Computed values

- amorphous Ga-Zn mixed oxide with a molar Ga-to-Zn ratio of 5:1, Ga atom (bonded to 4 O; 3.96 Å from the defect) at interstitial H (charge -1; as H on metal; nearest metals Ga at 1.7 Å, Zn at 1.7 Å, Ga at 3.0 Å, Ga at 3.1 Å and Ga at 3.2 Å): r²SCAN (remark: not checked against measurements; a learned potential made the glass; usually not the lowest form at this charge; includes a lasting rearrangement of the glass; without the cell's charged background, about 0.2 eV higher per unit of positive charge; with the core hole its sign may differ) Ga 1s binding energy shift without final-state effects, relative to the Ga average in the defect-free film 0.05 eV, Ga 1s binding energy shift in the initial-state approximation, relative to the same atom without the defect 0.03 eV